1. TiN(111), with a full layer of O in the places of the next N, and H on one O in three, reaction O-H* + MoO2Cl2 → O-MoOCl2(OH)*, 0.93 nm² cell: optB88-vdW//r2SCAN+rVV10 (remark: r2SCAN+rVV10 missed its lab check on barriers) transition-state energy (relative to the separated reactants) -1.06 eV
2. In2O3 (amorphous), O atom (bonded to 4 In; 2.66 Å from the defect) at an O vacancy (charge 0; the missing O was bonded to 4 In; nearest metals In at 1.6 Å, In at 2.1 Å, In at 2.1 Å and In at 2.7 Å): LAK on r2SCAN geometries (remark: such values missed their lab check; a learned potential made the glass; it may ionize in a larger cell) quadrupole coupling C_Q of ¹⁷O 1.58 MHz
3. the gas-phase reaction HfCl4(PMe3) → HfCl4 + PMe3: a collision-limit estimate on ωB97M-V//PBE0-D3(BJ) (remark: not checked against measurements) log10 of an upper bound on the high-pressure rate constant in s⁻¹ (200 °C) 7.2, log10 of an upper bound on the high-pressure rate constant in s⁻¹ (300 °C) 9.2, log10 of an upper bound on the high-pressure rate constant in s⁻¹ (400 °C) 10.5
4. CCHCHCO* fragmentation step giving CHCHC* + CO* on an Rh(111) slab: optB88-vdW//rev-vdW-DF2 (remark: not checked against measurements) reaction energy (each species adsorbed separately) -0.42 eV
5. RuTi (space group Pm-3m), dissolved Cu, rich limits set by the pure elements or spontaneous vacancies, ignoring other compounds: optB86b-vdW on r2SCAN geometries (remark: the same calculation in r2SCAN missed its lab check; may not be converged with the cell's size; this route is in doubt) equilibrium activation energy of diffusion by Ti vacancies, from its most stable site (Ru-rich) 5.01 eV, equilibrium activation energy of diffusion by Ti vacancies, from its most stable site (Ti-rich) 8.13 eV
6. the aqueous equilibrium [Al(H2O)6]³⁺ + C6H4NO2⁻ ⇌ [Al(C6H4NO2)(H2O)4]²⁺ + 2 H2O, ligand, in any protonation state: picolinate: PBE0-D3(BJ)/SMD//B3LYP-D4 with 12 explicit outer waters (remark: the same calculation in ωB97M-V/SMD missed its lab check; the method's mean absolute error on like measurements is 2.2 log units) log10 of the binding constant at 25 °C 8.7
7. melt-quenched amorphous InGaZnO4 (quench rate 270 K/ps), O atom (bonded to 1 In and 2 Ga; 3.98 Å from the defect) at interstitial H (charge -1; as a hydroxyl; nearest metals Zn at 2.1 Å, Ga at 2.3 Å, Ga at 2.5 Å, In at 2.9 Å and In at 3.2 Å): r2SCAN (remark: not checked against measurements; a learned potential made the glass; metals trap two of the electrons, and in HSE06 such forms are almost never as stable as charge +1; includes a lasting rearrangement of the glass; without the cell's charged background, about 0.2 eV higher per unit of positive charge; with the core hole its sign may differ) initial-state O 1s binding-energy shift (relative to its element's mean in the defect-free film) -0.26 eV, initial-state O 1s binding-energy shift (relative to the same atom without the defect) -0.19 eV
8. Be-doped monoclinic ZrO2 (P21/c) with Be on 3.12% of cation sites and charge-compensating vacancies on 1.56% of O sites, stress-free, Zr31BeO63 SQS supercell, one configuration: r2SCAN+rVV10 (remark: not checked against measurements) mean optical permittivity 4.80
9. a-SiC:H (42 at.% H, Si40C44H60), reaction Si-C + H2 → Si-H + H-C of one molecule with one Si-C bond, at one 1.97 Å bond picked for a low transition state, with the attacked Si bonded to 3 C and 1 Si, and the leaving C to 2 H and 2 Si at angles of 103°, 110° and 130° to the bond, in the product: r2SCAN+rVV10 (remark: the glass is a bond-switching model) distance from the attacked Si to the leaving C 3.06 Å, distance from the attacked Si to the molecule's attacking H 1.47 Å, distance from the molecule's attacking H to the transferred H 2.37 Å, distance from the leaving C to the transferred H 1.09 Å
10. rock-salt hafnium nitride (space group Fm-3m), (001) single crystal, transport along [110], fully diffuse surface scattering (p = 0): r2SCAN + a Boltzmann size-effect model (remark: not checked against measurements; its bulk resistivity comes from a calculation that missed its lab check) thin-film resistivity at 295 K (5 nm thick) 20.3 μΩ cm, thin-film resistivity at 295 K (10 nm thick) 17.8 μΩ cm, thin-film resistivity at 295 K (20 nm thick) 16.5 μΩ cm
11. CHOH on Mo(110) at an initial Cp coverage of 2.3 nm⁻², A = 1.75 nm²: r2SCAN+rVV10//rev-vdW-DF2 (remark: the same calculation in rev-vdW-DF2 missed its lab check on clean surfaces; an adsorbed state may be short-lived; the clean surface's cell may differ in width) change in adsorption energy from the clean surface (positive if weaker) -0.03 eV
12. substitutional W at the Co site 0.9 Å below the Co/Si-terminated CoSi(100) surface: rev-vdW-DF2 (remark: this method missed its lab check on pure metals) segregation energy (from the like site 4.3 Å deep, negative if this site is favored) -0.90 eV
13. gas-phase ion-pair formation e⁻ + MoCp2H2 → MoCpH2⁺ (rearranged) + Cp⁻ + e⁻: B2GP-PLYP-D3(BJ)//ωB97X-D3(BJ) (remark: not checked against measurements) thermochemical threshold energy at 0 K 10.20 eV
14. gas-phase ligand exchange MoH2Cp2 + Al(CH3)2Cl → MoHCp2Cl + AlH(CH3)2: ωB97M-V//ωB97X-D3(BJ) (remark: not checked against measurements) reaction enthalpy at 298 K 111.9 kJ/mol, Gibbs energy of reaction at 100 °C and 1 bar 111.3 kJ/mol, Gibbs energy of reaction at 200 °C and 1 bar 111.3 kJ/mol, Gibbs energy of reaction at 300 °C and 1 bar 111.3 kJ/mol, Gibbs energy of reaction at 400 °C and 1 bar 111.3 kJ/mol
15. (benzene)(1,3-cyclohexadiene)ruthenium adsorbed on α-cristobalite SiO2(101) with 4.9 single silanols per nm², coverage 0.61 × 10¹⁴ cm⁻², molecular state: ωB97M-V//r2SCAN+rVV10 (remark: the same calculation in r2SCAN+rVV10 missed its lab check) adsorption energy (negative if bound) -0.91 eV
16. aqueous [Zn(C7H6N2)(H2O)5]²⁺ ion, octahedral, singlet, ligand bound by 1 ring N, protonated at ring N; ligand, in any protonation state: benzimidazole: ωB97M-V/SMD//B3LYP-D4 with no outer waters HOMO energy -9.040 eV, LUMO energy (may be a diffuse state) 0.364 eV, continuum solvation energy -812.2 kJ/mol, dipole moment (about the center of mass) 10.92 D